Simulation summary

With r²SCAN, we obtain for W₂Si in I4/mcm an ε2^inter(0.5 eV) of 58, an ε2^inter(0.75 eV) of 33, an ε2^inter(1 eV) of 32, an ε2^inter(1.25 eV) of 25, an ε2^inter(1.5 eV) of 22 and an ε2^inter(2 eV) of 21.
Calculations on AlAuCu₂ in Pmmn with r²SCAN yield an ε2^inter(3 eV) of 12 and an ε2^inter(5 eV) of 5.9.
With r²SCAN, we obtain for TaTi₄Hf₃N₈ in R-3m an ε2^inter(3 eV) of 2.2 and an ε2^inter(5 eV) of 4.4.
Calculations on Fe₅Nb₂SiB₂ in P4/mbm with r²SCAN yield an ε2^inter(3 eV) of 25 and an ε2^inter(5 eV) of 12.
Calculations on Hg₃Cs₄Br₁₀ in I4/mmm with r2SCAN+rVV10 yield an ε2^inter(0.5 eV) of 0.10, an ε2^inter(0.75 eV) of 0.07, an ε2^inter(1 eV) of 1.0, an ε2^inter(1.25 eV) of 1.5, an ε2^inter(1.5 eV) of 1.1 and an ε2^inter(2 eV) of 0.79.
Calculations on In₄Pd₅Mg in P4/mmm with r²SCAN yield an ε2^inter(3 eV) of 7.8 and an ε2^inter(5 eV) of 6.2.
With r²SCAN, we obtain for InHf₃C₂ MAX phase an ε2^inter(3 eV) of 13 and an ε2^inter(5 eV) of 10.
With r²SCAN, we obtain for SnCu₂Pd₉ in P4/mmm an ε2^inter(0.5 eV) of 187, an ε2^inter(0.75 eV) of 74, an ε2^inter(1 eV) of 42, an ε2^inter(1.25 eV) of 32, an ε2^inter(1.5 eV) of 26 and an ε2^inter(2 eV) of 17.
Calculations on C40 VGe₂ with r²SCAN yield an ε2^inter(0.5 eV) of 34, an ε2^inter(0.75 eV) of 20, an ε2^inter(1 eV) of 23, an ε2^inter(1.25 eV) of 30, an ε2^inter(1.5 eV) of 30 and an ε2^inter(2 eV) of 27.
Calculations on Pt9Al2Sn in P4/mmm with r²SCAN yield an ε2^inter(0.5 eV) of 24, an ε2^inter(0.75 eV) of 18, an ε2^inter(1 eV) of 25, an ε2^inter(1.25 eV) of 31, an ε2^inter(1.5 eV) of 36 and an ε2^inter(2 eV) of 43.
Calculations on Zr3Ti4 in P63/m with r²SCAN yield an ε2^inter(3 eV) of 16 and an ε2^inter(5 eV) of 7.1.
Calculations on PtCo₃ in Cmmm with r²SCAN yield an ε2^inter(0.5 eV) of 100, an ε2^inter(0.75 eV) of 50, an ε2^inter(1 eV) of 37, an ε2^inter(1.25 eV) of 33, an ε2^inter(1.5 eV) of 26 and an ε2^inter(2 eV) of 22.
With r²SCAN, we obtain for LaY2InN in P4/mmm an ε2^inter(0.5 eV) of 0.06, an ε2^inter(0.75 eV) of 2.9, an ε2^inter(1 eV) of 12, an ε2^inter(1.25 eV) of 19, an ε2^inter(1.5 eV) of 32 and an ε2^inter(2 eV) of 16.
Calculations on GaPd₁₂Y₄ in Im-3m with r²SCAN yield an ε2^inter(0.5 eV) of 24, an ε2^inter(0.75 eV) of 11, an ε2^inter(1 eV) of 29, an ε2^inter(1.25 eV) of 37, an ε2^inter(1.5 eV) of 28 and an ε2^inter(2 eV) of 27.
Calculations on Ti8Ga4C3N in P-3m1 with r²SCAN yield an ε2^inter(0.5 eV) of 37, an ε2^inter(0.75 eV) of 33, an ε2^inter(1 eV) of 24, an ε2^inter(1.25 eV) of 22, an ε2^inter(1.5 eV) of 20 and an ε2^inter(2 eV) of 22.
Calculations on AgCu₄Y in F-43m with r²SCAN yield an ε2^inter(3 eV) of 9.2 and an ε2^inter(5 eV) of 5.5.